Calculated properties

According to r2SCAN, LiAlSi in F-43m has a modulus of rigidity of 61 GPa and a Young's modulus of 141 GPa.
According to r2SCAN, αII-VO(PO4) has a bulk modulus B_0 of 45 GPa.
According to r2SCAN+rVV10, Y3AlSe6 in #36 has an E_f of -1.9 eV atom⁻¹.
According to r2SCANh, Bi16Sc15SbO48 in R3 has a total magnetic moment per atom of 0.0 μB/atom.